First-principles data

| Compound | System | Functional | Remark | Result |
|---|---|---|---|---|
| HfO$_2$($\bar{1}$11) (monoclinic, clean surface) | C atom (bonded to N and 2 C; one of 2 alike) of intact adsorbed benzotriazole, surface coverage 0.76 nm⁻² | r2SCAN ΔSCF on r2SCAN+rVV10 geometries | not checked against measurements; at best metastable, as a reacted form is lower | core-level C 1s binding-energy shift (relative to C bonded to N and 2 C in gaseous benzotriazole, a mean over 2 such atoms) 0.47 eV; initial-state part of the C 1s shift (relative to C bonded to N and 2 C in gaseous benzotriazole, a mean over 2 such atoms) 1.67 eV; final-state (screening) part of the C 1s shift (relative to C bonded to N and 2 C in gaseous benzotriazole, a mean over 2 such atoms) -1.20 eV |
| OH-terminated α-cristobalite SiO$_2$(101) bearing 4.9 single Si–OH groups per square nanometer | C atom (in a molecule with no bond to the surface; bonded to 3 H and C; one of 6 alike) of intact adsorbed Mo(NtBu)2(NMe2)2, surface coverage 0.61 nm⁻² | PBEsol ΔSCF on r2SCAN+rVV10 geometries | not checked against measurements | core-level C 1s binding-energy shift (relative to C bonded to 3 H and C in gaseous Mo(NtBu)2(NMe2)2) 0.56 eV |
| (0001)-oriented β-Si$_3$N$_4$ with surface concentrations of 6.0 × 10¹⁴ NH$_2$/cm² and 6.0 × 10¹⁴ NH/cm² | C atom (in a molecule with no bond to the surface; bonded to 3 H and N; one of 6 alike) of intact adsorbed SiH(NMe2)3, surface coverage 0.67 nm⁻² | r2SCAN ΔSCF on r2SCAN+rVV10 geometries | not checked against measurements | C 1s XPS chemical shift vs. gas-phase SiH[N(CH3)2]3 (C bonded to 3 H and N) -1.01 eV; initial-state contribution to ΔE$_B$(C 1s), referenced to the C site with one N and 3 H neighbors in HSi[N(CH3)2]3(g) -0.03 eV; screening contribution to the C 1s binding-energy shift relative to C bonded to 3 H and N in tris(dimethylamino)silane vapour -0.98 eV |